[SevenNet-0 (machine-learned potential)] orthorhombic Zr4TeSe3 [Pmm2]: ΔEf = -1.10 eV atom⁻¹
[SevenNet-l3i5 (machine-learned potential)] trigonal Sr5Ta4O15 [P-3m1]: ΔEf = -3.03 eV atom⁻¹
[PET-OMAD-S (machine-learned potential)] orthorhombic TlCuHfS3 [Cmcm]: ΔEf = -1.04 eV atom⁻¹
[r²SCAN] RhCu4Ag4 [I4/mmm]: ΔEf = 0.15 eV atom⁻¹
[PET-OMat-S (machine-learned potential)] monoclinic KRhSeS [C2/m]: ΔEf = -0.73 eV atom⁻¹
[GGA-PBEsol] orthorhombic MgLaNiAl [Cmc21]: ΔEf = -0.40 eV atom⁻¹
[vdW-DF-C09] cubic MgRhPdZn [F-43m] (remark: doubtful: it includes the strain energy of another functional's geometry): ΔEf = -0.55 eV atom⁻¹
[GGA-PBEsol] monoclinic YWAs3 [P21/m]: ΔEf = -0.10 eV atom⁻¹